Calculated properties

We ran HSE06-D3(BJ)//r²SCAN+rVV10 on the etch step (*O)2SiCl2 + HCl(g) → (*O)SiCl3 + *OH (HCl breaking the Si-O back bond; once the site has reacted with 1 HCl) on α-cristobalite SiO2(101) slab terminated with Cl at an areal density of 4.9 nm⁻² (simulation box with 1.63 nm² in-plane area) and found that its calculated gap of the thin slab with its surface states (before the step) is 7.38 eV, its highest occupied level of the slab (before the step, relative to vacuum) is -8.96 eV, its lowest unoccupied level of the slab (before the step, relative to vacuum) is -1.57 eV, its calculated gap of the thin slab with its surface states (at the transition state) is 6.28 eV and its calculated gap of the thin slab with its surface states (with the products adsorbed) is 7.17 eV.